Calculated properties

* amorphous LaAlO3 network, reaction Al-O + H2S → Al-SH + H-O of one molecule with one Al-O bond, scission of one typical 1.72 Å bond, first shell of attacked Al: 4 O, of departing O: 1 Al + 2 La, O-centered angles involving this bond 127° and 127°: PBE0-D3(BJ) on r2SCAN+rVV10 geometries (remark: a learned potential made the glass) calculated band gap at Γ of the host cell before the molecule is added 6.04 eV
* amorphous InGaZnO4 network, reaction Ga-O + HBr → Ga-Br + H-O of one molecule with one Ga-O bond, typical 1.89 Å bond, attacked Ga [5 O], leaving O [2 Ga, 1 Zn, 1 In, 97°, 99° and 136° to the bond]: PBE0-D3(BJ) on r2SCAN+rVV10 geometries (remark: a learned potential made the glass) calculated band gap at Γ of the host cell before the molecule is added 3.24 eV
* amorphous Ga2O3 network, reaction Ga-O + HCl → Ga-Cl + H-O of one molecule with one Ga-O bond, for one representative 1.85 Å Ga–O bond, attacked Ga coordinated by 4 O, leaving O by 3 Ga, at 113° and 130° to the breaking bond: PBE0-D3(BJ) on r2SCAN+rVV10 geometries (remark: a learned potential made the glass; the molecule falls apart with no barrier; the attacked bond doesn't fully break) calculated Eg (supercell, Γ, product state) 4.53 eV
* amorphous SrTiO3 network, reaction Sr-O + NH3 → Sr-NH2 + H-O of one molecule with one Sr-O bond, for one 2.54 Å bond chosen for a low-energy transition state, attacked Sr bonded to 6 O, leaving O bonded to 1 Ti and 3 Sr at 98°, 109° and 133° to that bond: PBE0-D3(BJ) on r2SCAN+rVV10 geometries (remark: a learned potential made the glass) calculated band gap at Γ of the host cell before the molecule is added 5.65 eV, calculated Eg (supercell, Γ, pre-reaction complex) 5.52 eV
* amorphous Ta3N5 network, reaction Ta-N + HBr → Ta-Br + H-N of one molecule with one Ta-N bond, one bond chosen for a low-lying TS, d(Ta–N) = 2 Å, ∠Ta–N–Ta = 113° and 137° from this bond, 5 N on the attacked Ta, 3 Ta on the leaving N: PBE0-D3(BJ) on r2SCAN+rVV10 geometries (remark: a learned potential made the glass; the molecule splits at another bond first; the attacked bond doesn't fully break) calculated Eg (supercell, Γ, product state) 2.96 eV
* amorphous GeSe, reaction Ge-Se + HCl → Ge-Cl + H-Se of one molecule with one Ge-Se bond, at one 2.4 Å bond picked as typical, with the attacked Ge bonded to 2 Se and 2 Ge, and the leaving Se to 2 Ge at an angle of 96° to the bond: PBE0-D3(BJ) on r2SCAN+rVV10 geometries (remark: a learned potential made the glass; the highest of 2 saddles; the attacked bond doesn't fully break) calculated Γ-point band gap of the cell at the transition state 1.77 eV
* amorphous GeO2 network, reaction Ge-O + CH3OH → Ge-OCH3 + H-O of one molecule with one Ge-O bond, single reaction site picked for a low TS: breaking bond 1.75 Å, first shell of attacked Ge 4 O, first shell of leaving O 2 Ge, angle at leaving atom 113°: PBE0-D3(BJ) on r2SCAN+rVV10 geometries (remark: a learned potential made the glass; the attacked bond doesn't fully break) calculated Γ-point band gap of the cell at the transition state 5.78 eV, calculated Eg (supercell, Γ, product state) 5.20 eV
* hydrogenated amorphous silicon carbide (SiC:H) with 42% H (modelled as Si40C44H60), reaction Si-Si + CH3OH → Si-OCH3 + H-Si of one molecule with one Si-Si bond, at one 2.38 Å bond picked as typical, with the attacked Si bonded to 3 C and 1 Si, and the leaving Si to 3 C and 1 Si at angles of 97°, 109° and 115° to the bond: r2SCAN+rVV10 (remark: the glass is a bond-switching model) calculated band gap at Γ of the host cell before the molecule is added 3.24 eV, calculated Eg (supercell, Γ, pre-reaction complex) 3.25 eV, calculated Γ-point band gap of the cell at the transition state 2.73 eV, calculated Eg (supercell, Γ, product state) 3.28 eV
* amorphous Hf2Si2O5N2, reaction Si-N + HCl → Si-Cl + H-N of one molecule with one Si-N bond, at one 1.75 Å bond picked for a low transition state, with the attacked Si bonded to 2 O and 2 N, and the leaving N to 3 Si at angles of 110° and 120° to the bond: PBE0-D3(BJ) on r2SCAN+rVV10 geometries (remark: a learned potential made the glass) calculated band gap at Γ of the host cell before the molecule is added 4.96 eV, calculated Eg (supercell, Γ, pre-reaction complex) 4.98 eV
* amorphous WO3, reaction W-O + HF → W-F + H-O of one molecule with one W-O bond, at one 1.71 Å bond picked for a low transition state, with the attacked W bonded to 5 O, and the leaving O to 1 W: PBE0-D3(BJ) on r2SCAN+rVV10 geometries (remark: a learned potential made the glass; its cells are open ones, with large voids; the attacked bond doesn't fully break) calculated Eg (supercell, Γ, product state) 4.41 eV
* C96H54 model of a-C:H at 36 at% H, reaction C=C + HBr → C(Br)-CH of one molecule with one C=C bond, at one 1.34 Å bond picked for a low transition state, with the attacked C bonded to 3 C, and the double bond's other C to 1 H and 2 C at angles of 119° and 126° to the bond: PBE0-D3(BJ) on r2SCAN+rVV10 geometries (remark: the glass is a bond-switching model) calculated band gap at Γ of the host cell before the molecule is added 4.30 eV, calculated Eg (supercell, Γ, pre-reaction complex) 4.32 eV, calculated Γ-point band gap of the cell at the transition state 2.03 eV, calculated Eg (supercell, Γ, product state) 4.12 eV
* amorphous HfSiO4 network, reaction Si-O + HBr → Si-Br + H-O of one molecule with one Si-O bond, for one 1.61 Å Si–O bond chosen for a low-energy transition state, attacked Si bonded to 4 O, leaving O bonded to 1 Si and 1 Hf with a bond angle of 109°: PBE0-D3(BJ) on r2SCAN+rVV10 geometries (remark: a learned potential made the glass; the molecule is no longer intact at the start) calculated Eg (supercell, Γ, pre-reaction complex) 6.18 eV
* amorphous Al3O3N network, reaction Al-N + HCl → Al-Cl + H-N of one molecule with one Al-N bond, at one 1.97 Å bond picked for a low transition state and for a low product, with the attacked Al bonded to 2 O and 2 N, and the leaving N to 4 Al at angles of 106°, 113° and 117° to the bond: PBE0-D3(BJ) on r2SCAN+rVV10 geometries (remark: a learned potential made the glass; the molecule falls apart with no barrier) calculated Eg (supercell, Γ, product state) 5.64 eV